DFT results

When C<sub>3</sub>H<sub>6</sub>LiO<sub>7</sub>P (P-1, #2) is calculated with r²SCAN+rVV10, the field gradient Vzz (Li) is -0.085 ×10²¹ V/m², the field gradient's asymmetry (Li) is 0.98, the quadrupole coupling size (Li) is 0.083 MHz, the highest NQR line (Li) is 0.047 MHz, the field gradient Vzz (P) is -5.83 ×10²¹ V/m² and the field gradient's asymmetry (P) is 0.90.
We ran r²SCAN on LaCo4Ge6 (I-42m) and found that its unscreened plasma energy of free electrons is 2.50 eV, its least unscreened plasma energy over polarisations is 1.34 eV, its lowest plasmon is 16.84 eV, its sunlight absorbed by an opaque piece is 50 %, its daylight through a 10 nm film is 18 % and its width of hyperbolic range is 0.00 eV.
When La4IrGe2 (C2/m) is calculated with r²SCAN, the shear modulus is 26.4 GPa, the Young's modulus is 68.9 GPa, the Poisson ratio is 0.31, the density is 7.52 g/cm³, the hydrostatic bulk modulus is 58.1 GPa and the universal anisotropy index is 0.36.
We ran HSE on FePdAs6 (C2/m) and found that its calculated band gap is 0.00 eV.
We ran r²SCAN+rVV10 shifted to the HSE06 gap on C<sub>16</sub>H<sub>13</sub>N<sub>3</sub>O<sub>5</sub>S (P-1, #2) and found that its refractive index at 589 nm (at 30° from b) is 1.55, its refractive index at 589 nm (at 26° from a) is 2.00 and its refractive index at 589 nm (at 8° from c) is 2.17.
We ran r²SCAN on SnZnCo<sub>2</sub> (Fm-3m, #225) and found that its interband ε2 (0.5 eV) is 21, its interband ε2 (0.75 eV) is 22, its interband ε2 (1 eV) is 22, its interband ε2 (1.25 eV) is 20, its interband ε2 (1.5 eV) is 18 and its interband ε2 (2 eV) is 15.
When MgMnO3 (Pnma) is calculated with r²SCAN+U, the distance to the next valence band of its spin is 0.11 eV.
When In<sub>2</sub>Pd<sub>4</sub>Zr<sub>3</sub> (P-3m1, #164) is calculated with r²SCAN, the mean interband ε2 from 800 to 2500 nm is 48.